DFT results

| Compound | System | Theory | Remark | O 1s BE (vs. E_vac of the adsorbate-free surface, one-point calibration to experiment) [eV] | ΔBE(O 1s) vs. the substrate peak [eV] | Initial-state component of the O 1s binding energy shift with respect to the substrate line [eV] | O 1s XPS shift due to final-state effects, measured from the substrate's own peak [eV] |
|---|---|---|---|---|---|---|---|
| dried non-crystalline SiO2 with strained, surface-exposed Si and free OH at an areal density of 1.4 nm⁻² | O atom (in C6H15O3Si; bonded to C and Si; one of 2 alike) of reacted Si(OEt)4 (split into C6H15O3Si (on O) and C2H5O (on Si)), adsorbed at a surface density of 0.69 × 10¹⁴ per cm² | r2SCAN ΔSCF on r2SCAN+rVV10 geometries | its lab check passed, but had no case like this; one small patch, and a learned potential made the glass; the surface is metastable, as it has a lower form; other products may be lower | 537.66 | -0.51 | -0.48 | -0.03 |